Calculated properties

* orthorhombic Al3Cu2Sr (Cmcm, orthorhombic), Si incorporated on the Al sublattice (7-fold site), 1 out of 12: r2SCAN lattice constant a 10.49 Å, cell parameter along the b axis 8.100 Å, lattice parameter c 5.112 Å, average nearest-neighbor distance at the 7-coordinate dopant site 2.588 Å, per-atom volume change ΔV/V_0 -1.041 %